First-principles data

hybrid DFT (HSE06) predicts that a-In-Ga-Zn-O (In:Ga:Zn = 2:1:3) containing an O_i defect (remark: a learned potential made the glass; not checked against measurements; it may sooner change its charge at most sites; a lower hop is often missed) has a standard deviation over sites of the lowest single-hop barrier (charge 0, the O-O bond passes to another pair of O) of 0.17 eV. hybrid DFT (HSE06) predicts that a native O interstitial in MgO [Fm-3m, #225] (total magnetic moment 1 μB for q = -1 and 0 μB for q = -2) (remark: one charge is never the lowest (negative U); one vibration describes it poorly; such values missed their lab check) has a Huang–Rhys factor on the q = -1 potential energy surface, starting from the q = -2 structure of 55, a ħω_eff, charge state q = -1, along the -1/-2 configuration coordinate of 39 meV, a Huang–Rhys factor on the q = -2 potential energy surface, starting from the q = -1 structure of 53 and a ħω_eff, charge state q = -2, along the -1/-2 configuration coordinate of 48 meV. r2SCAN+rVV10 gives the band of the Si-H stretch of SiH bonded to three Si (5 modes per cell) at the reacting site before the step Si-H* + MoOCl4 → Si-MoOCl3* + HCl on Si(100)-(2×1), with one H on each dimer atom (1.2 nm² cell) (remark: not checked against measurements) an infrared intensity I_⊥ (per cell, field perpendicular to the surface plane) of 89 km/mol. r2SCAN+rVV10 predicts that sphalerite-type Al0.67Sc0.33N with Mg and Si occupying 4.17% and 4.17% of the cation sublattice, respectively (no applied stress, one SQS realization with cell contents Al28Sc16Si2Mg2N48) has a mean atomic charge of Al from Bader analysis of 2.48 e, a mean atomic charge of Sc from Bader analysis of 1.86 e, a mean atomic charge of Mg from Bader analysis of 1.69 e, a mean atomic charge of Si from Bader analysis of 3.12 e and a mean atomic charge of N from Bader analysis of -2.27 e. rev-vdW-DF2 gives the band of the antisymmetric Zn-F stretch of F bonded to two Zn (mixed with the antisymmetric Zn-O stretch of O bonded to four Zn; antisymmetric Zn-F stretch of F bonded to three Zn; 9 modes per cell) on fluorinated wurtzite ZnO(10-10), with 11.9 F per nm² (slab model with a cell area of 1.3 nm²) (remark: not checked against measurements) an infrared intensity I_⊥ (per cell, field perpendicular to the surface plane) of 14 km/mol. HSE06-D3(BJ)//r2SCAN+rVV10 gives the reaction Mg* + 2 Cl* + 2 CH3SH(g) → Mg vacancy + Mg(SCH3)2(g) + 2 HCl(g) at a top Mg atom (originally bonded to 5 Cl) on MgCl2(10-14) facet (in-plane supercell area: 1.56 nm2) (remark: r2SCAN+rVV10 missed its lab check on which materials etch) an energy of the overall reaction per atom removed of 5.21 eV. DFT (r2SCAN) gives a Ga atom (bonded to 5 O; 3.18 Å from the defect) at an O vacancy (charge +2; the missing O was bonded to 2 In and 1 Ga; nearest metals In at 2.2 Å, In at 2.2 Å, Ga at 2.9 Å, In at 3.1 Å and Ga at 3.2 Å) in a-In-Ga-O (cation ratio In:Ga = 2:1) (remark: such values missed their lab check; a learned potential made the glass) a ⁷¹Ga quadrupole coupling constant (C_Q) of -9.8 MHz and a quadrupolar asymmetry of 0.80. RPBE on r2SCAN geometries gives Ni migration by the interstitial mechanism in Ta5N6 [P63/mcm] (remark: not checked against measurements; may be a little too low, as the path may rely on the cell's periodic images) a migration barrier within the (001) plane of 3.00 eV, an upper bound on the migration barrier for three-dimensional diffusion of 6.43 eV and a formation energy of the highest transition state for Ni migration, referenced to bulk Ni of 5.60 eV. rev-vdW-DF2 gives NH2NH adsorbed on Ru(10-15) precovered with 1.2 dmbd per nm² (1.69 nm² cell, dmbd: 2,3-dimethylbutadiene) a nearest surface Ru distance from adsorbate N of 2.13 Å, a r(N–H) within the adsorbate of 1.03 Å and a d_N–N of the adsorbed species of 1.45 Å. LAK on r2SCAN+rVV10 geometries gives 2H-MoTe2 (P63/mmc) with 6.25% of the Te atoms replaced by F (1.6×10²¹ cm⁻³) (bulk, supercell with neutral dopants, fixed undoped r2SCAN+rVV10 lattice, Wyckoff site symmetry 3m, spin-orbit coupling omitted) (remark: not checked against measurements; another form is close in energy, and other methods may prefer it) a total magnetization per dopant atom of 1 μ_B, a local magnetization on F of 0.00 μ_B and a spin magnetic moment on the atoms coordinating F of 0.97 μ_B. rev-vdW-DF2 gives SiH3SiHSiH3 adsorbed on Si-terminated Mo3Si(110) precovered with 3.0 CO per nm² (1.35 nm² cell) (remark: an adsorbate has partly split) a net adsorbate charge (Bader partitioning of the electron density) of -0.31 e, a ΔΦ_ads of -0.39 eV and a largest harmonic frequency of the adsorbed species of 2176 cm⁻¹. DFT-PBEsol gives diffusion of the pair of substitutional Cl and a vacancy on Co sites along the coincidence interface of Si-terminated CoSi2(111) with β-Si3N4(0001) (4:1 lattice match, 0° rotation, strains of -1.2% and -1.2% in Si3N4) (remark: the same calculation in r2SCAN missed its lab check; an idealized interface; a path might leave an antisite behind; depends on the coverage, as the cell is narrow) an excess migration barrier over bulk for the easiest direction of -0.07 eV and a migration barrier in the easiest direction minus the bulk's, plus the segregation energy of -1.34 eV. HSE06 on r2SCAN geometries gives interstitial Ti in amorphous Al2O3 (lowest-energy site per supercell, averaged over supercells) (remark: not checked against measurements; a learned potential made the glass) a transition level (4+/3+) above E_v of 1.76 eV and a triple donor level (3+/2+) above E_v of 3.60 eV. DFT (r2SCAN) predicts that a Sn–Li defect pair (Sn_Ga–Li_Ga) in α-GaN (charge -1, Cs symmetry, local vibrational mode: the highest of 9, mostly of atoms other than the defect's Li) (remark: may lie within the host's longitudinal optical band) has a harmonic frequency of 764 cm⁻¹. DFT (r2SCAN) gives an O atom (bonded to 4 Zn; 3.81 Å from the defect) at an O vacancy (charge +2; the missing O was bonded to 1 Ga and 3 Zn; nearest metals Zn at 1.8 Å, Zn at 2.1 Å, Zn at 2.3 Å, Ga at 2.5 Å and Zn at 3.2 Å) in amorphous Ga-Zn oxide (Ga:Zn = 1:5) (remark: such values missed their lab check; a learned potential made the glass) a ¹⁷O quadrupole coupling constant (C_Q) of 3.14 MHz and a quadrupolar asymmetry of 0.19. r2SCAN ΔSCF on r2SCAN+rVV10 geometries predicts that an O atom (in C5H5FeO3; bonded to 2 O) of the adsorbed product of the step O-Fe(C5H5)* + O3 → O-Fe(C5H5O3)* (earlier: FeCp2 binds at O-H and loses Cp as CpH) on α-cristobalite SiO2 (101) with silanol number α_OH = 4.9 nm⁻² (single silanols) (areal coverage of 0.61 per square nanometer) (remark: its lab check passed, but had no case like this; the product may have lower forms; less sure, as electrons probably drifted into a level that the hole pulls down) has an E_B(O 1s) (adsorbate-free surface E_vac = 0, calibrated to one experimental line) of 540.22 eV, an O 1s chemical shift referenced to the substrate's own O 1s line of 2.24 eV and a final-state relaxation term in BE(O 1s) − BE(substrate O 1s) of -0.50 eV. rev-vdW-DF2 gives Cu(CH3C(O)CHC(CH2)O) adsorbed on Al/Cu-terminated η2-CuAl(001) (axes b < c < a) a net adsorbate charge (Bader partitioning of the electron density) of -1.81 e, a work function shift on adsorption at 1 adsorbate per 1.23 nm² of -0.49 eV and a largest harmonic frequency of the adsorbed species of 3097 cm⁻¹. hybrid DFT (HSE06) predicts that an F-decorated O vacancy near the SiO2/Si(001) interface in model 2 (in the silicon, 0.8 Å away from interface 1) (remark: one site in one model; not checked against measurements) has a ΔE_pass (molecular F2 reference, E_F at Si midgap, negative if exothermic) of -3.17 eV and a passivation energy with HF, releasing 1/2 H2 (negative if exothermic, Fermi level at Si midgap) of -0.27 eV. rev-vdW-DF2 gives SiH3(NMe2) adsorbed on bare WC(0001), ending in W (molecularly adsorbed at 1.14 per nm²) a minimum Si-W distance between adsorbate Si and surface W of 2.55 Å. HSE06 ΔSCF on r2SCAN+rVV10 geometries gives a Cl atom (bonded to Ta, and to Ga of the surface) of intact adsorbed TaCl5 on bare amorphous InGaZnO4 (coverage 0.86 per nm²) (remark: not checked against measurements; one small patch, and a learned potential made the glass; partly dissociated, with a bond stretched by over 18%; a bond of the surface opens) a Cl 2p3/2 core-electron binding-energy shift relative to molecular TaCl5 in the gas phase, Cl bound to Ta, mean over 5 atoms of -0.48 eV. optB88-vdW//rev-vdW-DF2 gives SiCl4 adsorbed on Si-terminated tetragonal MoSi2(112) precovered with 3.6 (Cp) per nm² (periodic surface cell of 1.65 square nanometres) (remark: the same calculation in rev-vdW-DF2 missed its lab check on clean surfaces; the search may have missed a lower arrangement of the layer; the clean surface's cell may differ in width) a change in adsorbate binding energy from the clean surface (positive = weakened, negative = strengthened) of 0.00 eV. hybrid DFT (HSE06) gives an adatom of Cl on the Se face on free-standing monolayer MoSSe (Janus 2H) (remark: such values missed their lab check) an acceptor level (0/-) above E_v of 0.92 eV, an acceptor level (0/-) below E_c of 1.18 eV and a Fermi-level position of the 0/-1 charge-state transition, with the vacuum level as zero of -5.15 eV. HISS predicts that a near-interface V_O–Cl complex for a-Al2O3 on ZnO(11-20) (a-Al2O3 side of interface 1, d = 0.5 Å) (remark: one site in one model; a lower structure may be missing; not checked against measurements) has a passivation energy referenced to molecular Cl2 (negative = exothermic, E_F at mid-gap of ZnO) of 0.55 eV and an energy of passivation by HCl with release of 1/2 H2 (exothermic if negative), Fermi level at mid-gap of ZnO of 1.57 eV. B3LYP-D4/C-PCM predicts that the second transition state in the aqueous cleavage of the Si-C bond of SiF3-C2H5 (a cluster model of a low-k film, as made or after a plasma) by acid hydrolysis with H3O⁺ (3 further explicit waters, etchant at 1 mol/L, associative path; at this point: Si-O forms, Si-C breaks and 3 H transfers) has an interatomic distance r(Si-C) for the bond to the departing group of 2.028 Å, an imag. freq. (abs. value) of 1234 cm⁻¹, a silicon–oxygen separation along the forming bond of 3.033 Å and a ∠(forming bond, bond to LG) of 59 deg. r2SCAN ΔSCF on HSE06 geometries gives a Si atom (bonded to 2 O at 1.60 to 1.61 Å, 1 N at 1.84 Å and 1 Si at 2.48 Å; 1.5 Å from the defect's centre; 0.9 Å into the amorphous SiO2 from the interface) at an O vacancy (charge 0; 1.4 Å into the amorphous SiO2 from the interface) in a stack of SiO2/GaN(1-100) interface (remark: atoms' shifts narrowly missed their lab check; one small model of the interface; the frozen core made Si's shifts 12% too large in test molecules) a change in the same atom's Si 2p binding energy on introducing the defect of -0.67 eV. hybrid DFT (HSE06) gives an O atom (bonded to 1 Si at 1.61 Å and 2 Hf at 2.15 to 2.32 Å; 3.3 Å from the defect's centre; 0.4 Å into the amorphous HfO2 from the SiO2/HfO2 interface nearest the channel's lower face) at Si on Hf's site (charge 0; 1.9 Å into the amorphous HfO2 from the SiO2/HfO2 interface nearest the channel's lower face) in a stack of HfO2/SiO2 gate stack on Si(001) (remark: one small model of the interface; includes a wider rearrangement of the stack) an IAO-derived net atomic charge q(O) in the ground state of -0.88 e. r2SCAN+rVV10 gives an F atom (bonded to 2 Hf of the surface) of the adsorbed product of the step WF6 → WF5* + F* on bare monoclinic-phase HfO2 (-111) substrate (areal coverage of 0.76 per square nanometer) (remark: the product may have lower forms) a distance from F to the nearest surface Hf atom of 2.07 Å, a distance from F to the farthest surface Hf atom bonded to it of 2.50 Å and a perpendicular height above the outermost heavy atom of the adsorbate-free substrate of 0.2 Å. DFT (r2SCAN) predicts that the recoil ejection of N from the surface of initially bare Cu(111), then modified (added N: 18.2 per nm²) (kick along the outward normal to the N atom, which has 4 N-Cu bonds to the surface and is outermost, 0.66 nm² cell at 0 K) (remark: this method missed its lab check on differences between elements' cohesive energies) has a rigid dissociation energy for loss of neutral N (no atoms relaxed) of 5.59 eV. rev-vdW-DF2//r2SCAN+rVV10 predicts that the reaction OH(surface) + 1/2 F2(g) → F(surface) + 1/2 O2(g) + 1/2 H2(g) on partially F-substituted Ge(100)-(2×1) with one OH and one H per dimer and all OH on the same side of the row, 2.3 OH nm⁻² exchanged for F (in-plane supercell area: 1.28 nm2) (remark: r2SCAN+rVV10 missed its lab check on metals) has a mean energy change of the reaction on going from zero to this coverage of -0.55 eV. r2SCAN-D4//ωB97X-D3(BJ) gives Mo(CH2CHCHCH2)2 + CH3CH2I → Mo(CH2CHCHCH2)2(C2H5)I (gas phase, oxidative addition) (remark: the same calculation in ωB97M-V missed its lab check on transition metals' reaction enthalpies; the path may end in a higher isomer of the product) a H(products) − H(reactants) at 298 K of -156.3 kJ/mol. hybrid DFT (HSE06) gives a La–F defect pair (La_Zr–F_O) in ZrSiO4 [I4_1/amd, #141] (lowest-energy configuration for each charge state) (remark: not checked against measurements) a relaxation volume in charge state +1 with the Fermi level at the valence band maximum of 18.2 Å3 and a relaxation volume of the defect with charge +1, electron chemical potential at the CBM of 22.6 Å3. r2SCAN ΔSCF gives Ge on Y's site next to Ge on Y's site in cubic Y2O3 [Ia-3] (charge -2, on the Y site with 6 O at 2.25 to 2.33 Å and the Y site with 6 O at 2.28 Å, atom: Ge with 3 O at 1.86 to 2.10 Å, part of the defect) (remark: such values missed their lab check) a Ge 2p core-level shift with respect to Ge_Y in the +1 charge state of -2.55 eV, an initial-state term of ΔE_B(Ge 2p) (reference: Ge on the Y site, defect charge +1) of -2.42 eV and a final-state relaxation contribution to the Ge 2p BE shift (reference: Ge on the Y sublattice at charge +1) of -0.13 eV.